Simulation summary

Within DFT (PBEsol), Mn2ZnC [R-3m] is found to have a longitudinal speed of sound in a polycrystal of 6.111 km/s, a transverse speed of sound in a polycrystal of 3.347 km/s and an elastic Debye temperature of 505.1 K.
The (100) surface of U2W [I4/mmm] (5.1 Å film) was studied in DFT (PBEsol), where its work function equals 3.32 eV.
K substituting for Lu in scheelite-type LuVO4 [I41/a] (1 in 8) was studied in DFT (PBEsol), where its substitution energy equals 9.32 eV.
Within ωB97X, the Sb_Al× defect (next to 1 As and 3 Sb) in Al₂AsGaSb₂ [Cm, No. 8] (supercell of 36 atoms) is found to have a theoretical gap between filled and empty levels of 4.012 eV.